Relaxed structures from a DFT study of these cases:
- a 2-atom Al cluster on TiN(111), with a full layer of F in the places of the next N
- a single Al adatom on TiN(111), with a full layer of F in the places of the next N
- a 3-atom Al cluster on TiN(111), with a full layer of F in the places of the next N
- a 4-atom Al cluster on TiN(111), with a full layer of F in the places of the next N
- a 5-atom Al cluster on TiN(111), with a full layer of F in the places of the next N
- a 6-atom Al cluster on TiN(111), with a full layer of F in the places of the next N

They can include metastable forms and reference structures, such as a clean host or a free molecule. Learned potentials proposed many of the starting structures, and made any amorphous part.

A slab (Al6F12N36O12Ti48, net moment 0.2 μB), relaxed in r2SCAN+rVV10 with the first 48 atoms held:
114
Lattice="10.3475 0 0 -5.1737 8.9612 0 0 0 27.9" pbc="T T F"
O 1.725 0 2
O 6.898 0 2
O -0.862 1.494 2
O 4.311 1.494 2
O 1.725 2.987 2
O 6.898 2.987 2
O -0.862 4.481 2
O 4.311 4.481 2
O -3.449 5.974 2
O 1.725 5.974 2
O -0.862 7.468 2
O 4.311 7.468 2
Ti 3.449 0 2.95
Ti 8.623 0 2.95
Ti 0.862 1.494 2.95
Ti 6.036 1.494 2.95
Ti -1.725 2.987 2.95
Ti 3.449 2.987 2.95
Ti 0.862 4.481 2.95
Ti 6.036 4.481 2.95
Ti -1.725 5.974 2.95
Ti 3.449 5.974 2.95
Ti -4.312 7.468 2.95
Ti 0.862 7.468 2.95
N 0 0 4.17
N 5.174 0 4.17
N 2.587 1.494 4.17
N 7.761 1.494 4.17
N 0 2.987 4.17
N 5.174 2.987 4.17
N -2.587 4.481 4.17
N 2.587 4.481 4.17
N 0 5.974 4.17
N 5.174 5.974 4.17
N -2.587 7.468 4.17
N 2.587 7.468 4.17
Ti 1.725 0 5.389
Ti 6.898 0 5.389
Ti -0.862 1.494 5.389
Ti 4.311 1.494 5.389
Ti 1.725 2.987 5.389
Ti 6.898 2.987 5.389
Ti -0.862 4.481 5.389
Ti 4.311 4.481 5.389
Ti -3.449 5.974 5.389
Ti 1.725 5.974 5.389
Ti -0.862 7.468 5.389
Ti 4.311 7.468 5.389
N 3.449 -0.001 6.621
N 8.62 0.002 6.625
N 0.863 1.497 6.628
N 6.039 1.495 6.623
N -1.724 2.986 6.621
N 3.449 2.988 6.625
N 0.862 4.479 6.623
N 6.035 4.483 6.628
N -1.725 5.979 6.624
N 3.45 5.974 6.621
N -4.309 7.466 6.623
N 0.864 7.469 6.627
Ti 5.169 0.007 7.858
Ti 2.593 1.487 7.878
Ti 7.763 1.501 7.876
Ti -0.008 2.992 7.879
Ti 5.173 2.982 7.879
Ti -2.581 4.478 7.859
Ti 2.587 4.487 7.858
Ti 0.001 5.968 7.876
Ti 5.167 5.982 7.878
Ti -2.587 7.476 7.878
Ti 2.595 7.462 7.88
Ti 5.172 8.956 7.855
N 6.908 0.004 9.1
N 4.311 1.492 9.057
N 9.478 1.502 9.093
N 1.723 2.987 9.099
N 6.902 2.981 9.077
N -0.861 4.477 9.057
N 4.309 4.485 9.089
N -3.453 5.989 9.1
N 1.73 5.971 9.077
N -0.87 7.47 9.088
N 4.31 7.464 9.063
N -3.441 8.957 9.081
Ti 3.465 0.025 10.17
Ti 0.863 1.479 10.163
Ti 6.004 1.506 10.171
Ti -1.732 3.024 10.172
Ti 3.472 2.973 10.171
Ti 0.843 4.505 10.171
Ti 6.048 4.464 10.171
Ti -1.704 5.941 10.172
Ti 3.449 5.987 10.169
Ti 0.854 7.455 10.166
Ti 6.01 7.489 10.172
Ti 3.473 8.944 10.17
F 2.575 1.502 11.425
F 7.763 1.492 11.386
F 0.006 2.978 11.408
F 5.176 2.997 11.443
F 2.586 4.478 11.396
F 7.754 4.489 11.445
F 0 5.986 11.447
F 5.182 5.974 11.408
F -2.582 7.463 11.381
F 2.573 7.473 11.419
F 0.007 8.955 11.424
F -0.003 0.028 11.661
Al -0.013 0.124 13.593
Al -3.328 7.868 14.823
Al 3.257 7.917 14.804
Al 9.061 1.296 15.649
Al 1.259 1.258 15.674
Al 5.119 7.004 16.278

A slab (Al6F12N36O12Ti48, net moment 0.2 μB), relaxed in r2SCAN+rVV10 with the first 48 atoms held:
114
Lattice="10.3475 0 0 -5.1737 8.9612 0 0 0 27.9" pbc="T T F"
O 1.725 0 2
O 6.898 0 2
O -0.862 1.494 2
O 4.311 1.494 2
O 1.725 2.987 2
O 6.898 2.987 2
O -0.862 4.481 2
O 4.311 4.481 2
O -3.449 5.974 2
O 1.725 5.974 2
O -0.862 7.468 2
O 4.311 7.468 2
Ti 3.449 0 2.95
Ti 8.623 0 2.95
Ti 0.862 1.494 2.95
Ti 6.036 1.494 2.95
Ti -1.725 2.987 2.95
Ti 3.449 2.987 2.95
Ti 0.862 4.481 2.95
Ti 6.036 4.481 2.95
Ti -1.725 5.974 2.95
Ti 3.449 5.974 2.95
Ti -4.312 7.468 2.95
Ti 0.862 7.468 2.95
N 0 0 4.17
N 5.174 0 4.17
N 2.587 1.494 4.17
N 7.761 1.494 4.17
N 0 2.987 4.17
N 5.174 2.987 4.17
N -2.587 4.481 4.17
N 2.587 4.481 4.17
N 0 5.974 4.17
N 5.174 5.974 4.17
N -2.587 7.468 4.17
N 2.587 7.468 4.17
Ti 1.725 0 5.389
Ti 6.898 0 5.389
Ti -0.862 1.494 5.389
Ti 4.311 1.494 5.389
Ti 1.725 2.987 5.389
Ti 6.898 2.987 5.389
Ti -0.862 4.481 5.389
Ti 4.311 4.481 5.389
Ti -3.449 5.974 5.389
Ti 1.725 5.974 5.389
Ti -0.862 7.468 5.389
Ti 4.311 7.468 5.389
N 8.621 0.004 6.625
N 0.863 1.494 6.631
N 6.041 1.494 6.626
N 3.449 2.99 6.623
N 8.62 2.984 6.625
N 0.865 4.48 6.624
N 6.036 4.481 6.631
N -1.726 5.975 6.623
N 3.447 5.973 6.623
N -4.309 7.469 6.623
N 0.862 7.468 6.631
N -1.724 8.959 6.623
Ti 5.173 0.006 7.878
Ti 2.597 1.494 7.869
Ti 7.762 1.494 7.874
Ti -0.007 2.99 7.875
Ti 5.173 2.981 7.876
Ti -2.581 4.478 7.878
Ti 2.588 4.481 7.872
Ti -0.006 5.966 7.87
Ti 5.168 5.982 7.869
Ti -2.586 7.468 7.868
Ti 2.593 7.471 7.875
Ti 5.168 8.958 7.878
N 4.303 1.494 9.038
N -0.86 4.486 9.039
N 4.315 7.462 9.039
N 6.905 0.011 9.111
N 9.471 1.493 9.111
N 1.729 2.996 9.092
N 6.906 2.976 9.113
N 4.301 4.479 9.09
N -3.442 5.98 9.091
N 1.731 5.967 9.093
N -0.871 7.471 9.089
N -3.445 8.953 9.093
Ti 3.466 0.034 10.174
Ti 0.868 1.496 10.169
Ti 5.96 1.495 10.164
Ti -1.683 3.049 10.168
Ti 3.467 2.954 10.174
Ti 0.822 4.484 10.175
Ti 6.027 4.487 10.168
Ti -1.698 5.949 10.171
Ti 3.474 6.004 10.174
Ti 0.857 7.46 10.169
Ti 6 7.461 10.171
Ti 3.486 8.897 10.167
F 0.018 0.006 11.431
F 2.574 1.494 11.437
F 0.011 2.977 11.439
F 5.175 2.999 11.439
F 2.587 4.481 11.375
F 7.747 4.497 11.426
F 0.006 5.986 11.443
F 5.182 5.964 11.444
F -2.587 7.467 11.378
F 2.573 7.459 11.433
F 0.004 8.95 11.438
F 7.762 1.487 11.555
Al 7.654 1.453 13.495
Al 8.196 3.582 14.763
Al 4.085 8.928 14.781
Al 6.078 2.326 15.489
Al 1.63 8.85 15.525
Al -0.804 2.022 16.253

A slab (Al6F12N36O12Ti48), relaxed in r2SCAN+rVV10 with the first 48 atoms held:
114
Lattice="10.3475 0 0 -5.1737 8.9612 0 0 0 27.9" pbc="T T F"
O 1.725 0 2
O 6.898 0 2
O -0.862 1.494 2
O 4.311 1.494 2
O 1.725 2.987 2
O 6.898 2.987 2
O -0.862 4.481 2
O 4.311 4.481 2
O -3.449 5.974 2
O 1.725 5.974 2
O -0.862 7.468 2
O 4.311 7.468 2
Ti 3.449 0 2.95
Ti 8.623 0 2.95
Ti 0.862 1.494 2.95
Ti 6.036 1.494 2.95
Ti -1.725 2.987 2.95
Ti 3.449 2.987 2.95
Ti 0.862 4.481 2.95
Ti 6.036 4.481 2.95
Ti -1.725 5.974 2.95
Ti 3.449 5.974 2.95
Ti -4.312 7.468 2.95
Ti 0.862 7.468 2.95
N 0 0 4.17
N 5.174 0 4.17
N 2.587 1.494 4.17
N 7.761 1.494 4.17
N 0 2.987 4.17
N 5.174 2.987 4.17
N -2.587 4.481 4.17
N 2.587 4.481 4.17
N 0 5.974 4.17
N 5.174 5.974 4.17
N -2.587 7.468 4.17
N 2.587 7.468 4.17
Ti 1.725 0 5.389
Ti 6.898 0 5.389
Ti -0.862 1.494 5.389
Ti 4.311 1.494 5.389
Ti 1.725 2.987 5.389
Ti 6.898 2.987 5.389
Ti -0.862 4.481 5.389
Ti 4.311 4.481 5.389
Ti -3.449 5.974 5.389
Ti 1.725 5.974 5.389
Ti -0.862 7.468 5.389
Ti 4.311 7.468 5.389
N 3.437 0.005 6.627
N 0.872 1.49 6.621
N 6.028 1.501 6.626
N -1.72 2.988 6.622
N 3.458 2.995 6.638
N 0.871 4.475 6.625
N 6.033 4.477 6.629
N -1.74 5.973 6.619
N 3.457 5.969 6.625
N -4.311 7.466 6.623
N 0.858 7.472 6.615
N 3.456 8.949 6.609
Ti 7.772 1.474 7.811
Ti -0.015 5.974 7.81
Ti -0.001 0.007 7.866
Ti 5.154 -0.001 7.854
Ti 2.596 1.508 7.866
Ti 0.012 2.98 7.863
Ti 5.172 3.004 7.913
Ti 2.6 4.485 7.892
Ti 7.763 4.465 7.871
Ti 5.19 5.968 7.868
Ti -2.587 7.474 7.876
Ti 2.578 7.467 7.859
N -0.84 1.481 9.036
N 1.742 8.938 9.034
N 1.723 0.005 9.065
N 4.296 1.502 9.121
N 1.748 2.99 9.113
N 6.891 3.021 9.099
N -0.879 4.495 9.063
N 4.321 4.459 9.148
N 1.713 5.982 9.05
N 6.888 5.956 9.076
N -0.882 7.468 9.062
N 4.309 7.472 9.056
Ti 6.091 1.447 10.109
Ti 8.644 2.926 10.138
Ti 0.833 4.515 10.132
Ti 0.83 7.461 10.136
Ti 8.659 0.018 10.181
Ti 0.879 1.482 10.224
Ti -1.775 6.015 10.208
Ti 3.492 5.998 10.186
Ti 6.019 7.459 10.205
Ti -1.77 8.957 10.244
Ti 3.425 2.96 10.363
Ti 6.017 4.603 10.401
F 5.338 2.841 11.296
F -2.41 4.401 11.347
F 5.299 0.003 11.37
F 7.732 1.491 11.411
F -0.052 3.13 11.375
F 2.426 4.695 11.38
F 0.003 5.981 11.382
F 2.48 7.509 11.365
Al 0.192 0.108 12.411
Al 2.494 1.321 12.542
F 3.322 2.829 12.533
Al 5.129 6.222 12.49
Al -2.737 7.645 12.514
F 5.882 4.693 12.599
F -2.108 6.556 13.629
F 9.328 0.015 13.756
Al 5.186 7.625 14.639
Al 1.92 0.442 14.883

A slab (Al6F12N36O12Ti48), relaxed in RPBE with the first 48 atoms held:
114
Lattice="10.3475 0 0 -5.1737 8.9612 0 0 0 27.9" pbc="T T F"
O 1.725 0 2
O 6.898 0 2
O -0.862 1.494 2
O 4.311 1.494 2
O 1.725 2.987 2
O 6.898 2.987 2
O -0.862 4.481 2
O 4.311 4.481 2
O -3.449 5.974 2
O 1.725 5.974 2
O -0.862 7.468 2
O 4.311 7.468 2
Ti 3.449 0 2.95
Ti 8.623 0 2.95
Ti 0.862 1.494 2.95
Ti 6.036 1.494 2.95
Ti -1.725 2.987 2.95
Ti 3.449 2.987 2.95
Ti 0.862 4.481 2.95
Ti 6.036 4.481 2.95
Ti -1.725 5.974 2.95
Ti 3.449 5.974 2.95
Ti -4.312 7.468 2.95
Ti 0.862 7.468 2.95
N 0 0 4.17
N 5.174 0 4.17
N 2.587 1.494 4.17
N 7.761 1.494 4.17
N 0 2.987 4.17
N 5.174 2.987 4.17
N -2.587 4.481 4.17
N 2.587 4.481 4.17
N 0 5.974 4.17
N 5.174 5.974 4.17
N -2.587 7.468 4.17
N 2.587 7.468 4.17
Ti 1.725 0 5.389
Ti 6.898 0 5.389
Ti -0.862 1.494 5.389
Ti 4.311 1.494 5.389
Ti 1.725 2.987 5.389
Ti 6.898 2.987 5.389
Ti -0.862 4.481 5.389
Ti 4.311 4.481 5.389
Ti -3.449 5.974 5.389
Ti 1.725 5.974 5.389
Ti -0.862 7.468 5.389
Ti 4.311 7.468 5.389
N 3.448 0.003 6.658
N 0.865 1.494 6.658
N 6.036 1.494 6.667
N -1.726 2.99 6.658
N 3.448 2.985 6.658
N 0.862 4.481 6.667
N 6.039 4.481 6.658
N -1.726 5.972 6.658
N 3.448 5.977 6.658
N -4.312 7.468 6.667
N 0.865 7.468 6.658
N 3.448 8.959 6.658
Ti -0.005 0.01 7.923
Ti 2.586 1.493 7.927
Ti 7.771 1.494 7.923
Ti -0.006 2.977 7.922
Ti 5.169 2.997 7.921
Ti 2.598 4.482 7.923
Ti 7.76 4.48 7.927
Ti -0.005 5.984 7.923
Ti 5.168 5.965 7.924
Ti -2.576 7.469 7.922
Ti 2.586 7.467 7.925
Ti -0.006 8.951 7.924
N -0.862 1.494 9.114
N 4.312 4.481 9.114
N -0.862 7.468 9.114
N 1.729 0.009 9.174
N 4.302 1.493 9.177
N 1.73 2.979 9.177
N 6.904 2.995 9.174
N -0.872 4.481 9.177
N 1.729 5.982 9.174
N 6.902 5.965 9.177
N 4.302 7.468 9.177
N 1.729 8.954 9.177
Ti 8.648 0.044 10.275
Ti 0.812 1.492 10.275
Ti 6.037 1.497 10.27
Ti 8.647 2.943 10.275
Ti 3.476 3.031 10.275
Ti 0.864 4.482 10.27
Ti 5.986 4.477 10.275
Ti 3.47 5.93 10.275
Ti -1.701 6.02 10.275
Ti -4.308 7.47 10.27
Ti 0.814 7.466 10.274
Ti -1.703 8.915 10.275
F 2.587 1.493 11.52
F -2.587 4.48 11.52
F 2.587 7.468 11.52
F 5.18 0.012 11.593
F 7.747 1.493 11.598
F 0.006 2.999 11.599
F 5.181 2.975 11.603
F 2.573 4.48 11.599
F 0.006 5.962 11.597
F 5.18 5.986 11.592
F -2.601 7.467 11.604
F -5.167 8.949 11.598
Al 1.081 2.39 17.598
Al 4.085 2.365 17.628
Al -2.615 8.736 17.621
Al 1.078 0.68 19.552
Al 4.022 0.652 19.578
Al 2.571 3.214 19.558

A slab (Al6F12N36O12Ti48), relaxed in PBEsol with the first 48 atoms held:
114
Lattice="10.3475 0 0 -5.1737 8.9612 0 0 0 27.9" pbc="T T F"
O 1.725 0 2
O 6.898 0 2
O -0.862 1.494 2
O 4.311 1.494 2
O 1.725 2.987 2
O 6.898 2.987 2
O -0.862 4.481 2
O 4.311 4.481 2
O -3.449 5.974 2
O 1.725 5.974 2
O -0.862 7.468 2
O 4.311 7.468 2
Ti 3.449 0 2.95
Ti 8.623 0 2.95
Ti 0.862 1.494 2.95
Ti 6.036 1.494 2.95
Ti -1.725 2.987 2.95
Ti 3.449 2.987 2.95
Ti 0.862 4.481 2.95
Ti 6.036 4.481 2.95
Ti -1.725 5.974 2.95
Ti 3.449 5.974 2.95
Ti -4.312 7.468 2.95
Ti 0.862 7.468 2.95
N 0 0 4.17
N 5.174 0 4.17
N 2.587 1.494 4.17
N 7.761 1.494 4.17
N 0 2.987 4.17
N 5.174 2.987 4.17
N -2.587 4.481 4.17
N 2.587 4.481 4.17
N 0 5.974 4.17
N 5.174 5.974 4.17
N -2.587 7.468 4.17
N 2.587 7.468 4.17
Ti 1.725 0 5.389
Ti 6.898 0 5.389
Ti -0.862 1.494 5.389
Ti 4.311 1.494 5.389
Ti 1.725 2.987 5.389
Ti 6.898 2.987 5.389
Ti -0.862 4.481 5.389
Ti 4.311 4.481 5.389
Ti -3.449 5.974 5.389
Ti 1.725 5.974 5.389
Ti -0.862 7.468 5.389
Ti 4.311 7.468 5.389
N 3.448 0.001 6.612
N 0.864 1.494 6.612
N 6.036 1.493 6.616
N -1.726 2.988 6.612
N 3.448 2.985 6.612
N 0.862 4.48 6.616
N 6.037 4.48 6.612
N -1.726 5.972 6.612
N 3.448 5.975 6.612
N -4.312 7.468 6.616
N 0.863 7.467 6.612
N 3.448 8.96 6.612
Ti -0.004 2.981 7.849
Ti 5.17 2.993 7.848
Ti -2.58 7.467 7.849
Ti 2.586 7.467 7.848
Ti -0.004 0.006 7.85
Ti 2.587 1.493 7.852
Ti 7.767 1.494 7.851
Ti -2.587 4.48 7.852
Ti 2.594 4.481 7.85
Ti -0.004 5.979 7.851
Ti 5.171 5.968 7.852
Ti -0.004 8.955 7.851
N 9.483 1.493 9.031
N 4.312 4.482 9.031
N -0.862 7.466 9.031
N 1.726 0.004 9.058
N 4.306 1.493 9.058
N 1.727 2.983 9.058
N 6.902 2.991 9.06
N -0.868 4.481 9.06
N 1.726 5.977 9.057
N 6.9 5.969 9.06
N 4.308 7.467 9.057
N 1.726 8.958 9.057
Ti 8.633 0.019 10.127
Ti 0.837 1.492 10.124
Ti 6.036 1.491 10.122
Ti -1.714 2.967 10.128
Ti 3.46 3.009 10.125
Ti 0.863 4.481 10.122
Ti 6.013 4.481 10.128
Ti -1.713 5.994 10.129
Ti 3.46 5.955 10.126
Ti 0.84 7.468 10.126
Ti 6.034 7.467 10.122
Ti -1.711 8.94 10.124
F 2.587 1.493 11.345
F 5.176 0.002 11.396
F 7.755 1.491 11.392
F 0.004 2.988 11.426
F 5.172 2.982 11.426
F -2.587 4.48 11.355
F 2.583 4.481 11.396
F 0.003 5.97 11.392
F 5.175 5.979 11.392
F -2.591 7.47 11.426
F 2.586 7.467 11.357
F 5.174 8.957 11.396
Al -0.076 3.026 14.283
Al 5.234 3.04 14.283
Al -2.598 7.387 14.284
Al 1.292 0.748 14.795
Al 3.873 0.752 14.791
Al 2.58 2.986 14.794

A slab (Al6F12N36O12Ti48, net moment 0.3 μB), relaxed in RPBE with the first 48 atoms held:
114
Lattice="10.3475 0 0 -5.1737 8.9612 0 0 0 27.9" pbc="T T F"
O 1.725 0 2
O 6.898 0 2
O -0.862 1.494 2
O 4.311 1.494 2
O 1.725 2.987 2
O 6.898 2.987 2
O -0.862 4.481 2
O 4.311 4.481 2
O -3.449 5.974 2
O 1.725 5.974 2
O -0.862 7.468 2
O 4.311 7.468 2
Ti 3.449 0 2.95
Ti 8.623 0 2.95
Ti 0.862 1.494 2.95
Ti 6.036 1.494 2.95
Ti -1.725 2.987 2.95
Ti 3.449 2.987 2.95
Ti 0.862 4.481 2.95
Ti 6.036 4.481 2.95
Ti -1.725 5.974 2.95
Ti 3.449 5.974 2.95
Ti -4.312 7.468 2.95
Ti 0.862 7.468 2.95
N 0 0 4.17
N 5.174 0 4.17
N 2.587 1.494 4.17
N 7.761 1.494 4.17
N 0 2.987 4.17
N 5.174 2.987 4.17
N -2.587 4.481 4.17
N 2.587 4.481 4.17
N 0 5.974 4.17
N 5.174 5.974 4.17
N -2.587 7.468 4.17
N 2.587 7.468 4.17
Ti 1.725 0 5.389
Ti 6.898 0 5.389
Ti -0.862 1.494 5.389
Ti 4.311 1.494 5.389
Ti 1.725 2.987 5.389
Ti 6.898 2.987 5.389
Ti -0.862 4.481 5.389
Ti 4.311 4.481 5.389
Ti -3.449 5.974 5.389
Ti 1.725 5.974 5.389
Ti -0.862 7.468 5.389
Ti 4.311 7.468 5.389
N 3.451 0.001 6.66
N 0.861 1.494 6.656
N 6.033 1.494 6.661
N -1.723 2.99 6.66
N 3.451 2.987 6.66
N 0.862 4.479 6.661
N 6.037 4.479 6.656
N -1.726 5.972 6.66
N 3.448 5.976 6.66
N -4.312 7.469 6.661
N 0.864 7.469 6.656
N 3.451 8.958 6.66
Ti 0.003 0.009 7.932
Ti 2.577 1.494 7.91
Ti 7.763 1.493 7.9
Ti 0.004 2.978 7.933
Ti 5.179 2.995 7.933
Ti 2.589 4.48 7.924
Ti 7.752 4.48 7.933
Ti 0.004 5.983 7.909
Ti 5.178 5.965 7.909
Ti -2.585 7.468 7.925
Ti 2.578 7.469 7.934
Ti 0.006 8.953 7.932
N -0.859 1.494 9.145
N 4.314 4.48 9.143
N -0.86 7.469 9.142
N 1.724 0.003 9.155
N 4.329 1.494 9.186
N 1.724 2.985 9.155
N 6.897 2.992 9.156
N -0.872 4.463 9.186
N -3.448 5.971 9.154
N 1.726 5.977 9.155
N 4.301 7.485 9.187
N 1.723 8.957 9.156
Ti 8.604 0.045 10.287
Ti 0.861 1.494 10.27
Ti 6.079 1.493 10.283
Ti 8.605 2.944 10.285
Ti 3.436 3.007 10.266
Ti 0.881 4.489 10.268
Ti 6.023 4.49 10.269
Ti 3.453 5.946 10.267
Ti -1.72 6.001 10.266
Ti -4.293 7.458 10.266
Ti 0.849 7.459 10.269
Ti -1.737 8.942 10.266
F 5.177 0.007 11.569
F 2.591 1.494 11.564
F -0.006 2.991 11.568
F 5.176 2.979 11.567
F -2.582 4.48 11.553
F 2.585 4.481 11.6
F -0.002 5.969 11.58
F 5.173 5.98 11.581
F -2.587 7.467 11.599
F 2.59 7.469 11.552
F 5.171 8.956 11.567
F 7.748 1.483 11.958
Al 7.601 1.427 13.948
Al 4.01 8.813 15.287
Al -1.954 3.46 15.371
Al 1.518 8.802 16.002
Al 6.131 2.39 16.059
Al -0.798 1.784 16.977

A slab (Al6F12N36O12Ti48), relaxed in PBEsol with the first 48 atoms held:
114
Lattice="10.3475 0 0 -5.1737 8.9612 0 0 0 27.9" pbc="T T F"
O 1.725 0 2
O 6.898 0 2
O -0.862 1.494 2
O 4.311 1.494 2
O 1.725 2.987 2
O 6.898 2.987 2
O -0.862 4.481 2
O 4.311 4.481 2
O -3.449 5.974 2
O 1.725 5.974 2
O -0.862 7.468 2
O 4.311 7.468 2
Ti 3.449 0 2.95
Ti 8.623 0 2.95
Ti 0.862 1.494 2.95
Ti 6.036 1.494 2.95
Ti -1.725 2.987 2.95
Ti 3.449 2.987 2.95
Ti 0.862 4.481 2.95
Ti 6.036 4.481 2.95
Ti -1.725 5.974 2.95
Ti 3.449 5.974 2.95
Ti -4.312 7.468 2.95
Ti 0.862 7.468 2.95
N 0 0 4.17
N 5.174 0 4.17
N 2.587 1.494 4.17
N 7.761 1.494 4.17
N 0 2.987 4.17
N 5.174 2.987 4.17
N -2.587 4.481 4.17
N 2.587 4.481 4.17
N 0 5.974 4.17
N 5.174 5.974 4.17
N -2.587 7.468 4.17
N 2.587 7.468 4.17
Ti 1.725 0 5.389
Ti 6.898 0 5.389
Ti -0.862 1.494 5.389
Ti 4.311 1.494 5.389
Ti 1.725 2.987 5.389
Ti 6.898 2.987 5.389
Ti -0.862 4.481 5.389
Ti 4.311 4.481 5.389
Ti -3.449 5.974 5.389
Ti 1.725 5.974 5.389
Ti -0.862 7.468 5.389
Ti 4.311 7.468 5.389
N 3.45 0 6.612
N 8.622 0.002 6.613
N 0.864 1.494 6.613
N 6.038 1.494 6.613
N 3.45 2.987 6.612
N 8.622 2.986 6.613
N 0.862 4.48 6.612
N 6.035 4.482 6.613
N -1.725 5.973 6.612
N 3.449 5.975 6.612
N -4.312 7.469 6.612
N 0.862 7.466 6.613
Ti -0.002 0.003 7.85
Ti 5.176 0 7.85
Ti 2.592 1.494 7.849
Ti 5.177 2.987 7.85
Ti 2.587 4.481 7.846
Ti 7.759 4.478 7.85
Ti -0.003 5.97 7.849
Ti 5.171 5.978 7.849
Ti -2.586 7.468 7.846
Ti 2.586 7.47 7.85
Ti 7.762 1.494 7.854
Ti -0.002 2.985 7.85
N 1.724 0.001 9.047
N 1.724 2.987 9.047
N 4.312 4.48 9.045
N -3.449 5.972 9.046
N 1.725 5.976 9.047
N -0.861 7.47 9.044
N 6.9 0.001 9.058
N 4.312 1.494 9.054
N 9.483 1.493 9.059
N 6.9 2.986 9.06
N -0.864 4.479 9.055
N 4.311 7.47 9.055
Ti 0.865 1.495 10.124
Ti 6.014 1.493 10.119
Ti -1.712 3.005 10.122
Ti 3.444 2.995 10.125
Ti 0.871 4.482 10.126
Ti 6.032 4.483 10.123
Ti -1.726 5.986 10.123
Ti 3.447 5.965 10.125
Ti -4.301 7.465 10.124
Ti 0.86 7.465 10.123
Ti 3.458 8.943 10.122
Ti -1.73 8.953 10.125
F 5.175 0.003 11.383
F 2.587 1.493 11.372
F 0 2.988 11.38
F 5.174 2.984 11.381
F -2.586 4.488 11.376
F 2.587 4.481 11.387
F -0.001 5.975 11.377
F 5.175 5.975 11.377
F -2.587 7.467 11.388
F 2.586 7.464 11.378
F -5.17 8.958 11.38
F 7.758 1.49 11.601
Al 7.634 1.446 13.558
Al 4.261 8.955 14.71
Al -1.8 3.54 14.763
Al 6.436 2.445 15.743
Al 1.894 8.901 15.709
Al -0.531 1.95 16.304
